Q: What does r2SCAN meta-GGA give for CoNi3Al2 in P2/m?
A: The average Al-site bond length (12 nearest neighbors) is 2.554 angstrom.